the protonolysis reaction MoBr4 + CH3CH(CH3)OH → Mo(CH3CH(CH3)O)Br3 + HBr in the gas phase was studied in ωB97X-D3(BJ), where its R_Mo–Br (reacting bond in reactant 1) equals 2.36 angstrom, its Mayer's bond order for the reacting molybdenum-bromine bond in the first-listed reactant equals 1.17, its Hirshfeld charge of Mo in the first reactant equals 0.49 e, its reacting H-O bond distance in reactant 2 equals 0.96 angstrom and its BO_Mayer(H–O) of the reacting bond in reactant 2 equals 0.98.